Computed values

Formula	Symmetry	Case	Theory	Remark	Result
monoclinic SiGe₅P₆	Cm	-	r2SCAN+D3(BJ)	-	mean density of states in a window of roughly ±0.4 eV centred on EF 0.037 states/eV per atom
tetragonal Sr₂CuZnO₄	P4/mmm	-	r2SCAN	-	formation enthalpy -1.99 eV atom⁻¹
monoclinic Pt₂Ge₂TeS	P2₁	under 10 GPa pressure	r2SCAN	-	lowest zone-center optical phonon frequency (negative if imaginary) 97.56 cm⁻¹
trigonal HfNb₂Au₉	P3̄m1	-	r2SCAN+D3(BJ)-ATM	doubtful: a missing or small moment may come from starting with too little spin, or none	mean density of states in a window of roughly ±0.4 eV centred on EF 1.305 states/eV per atom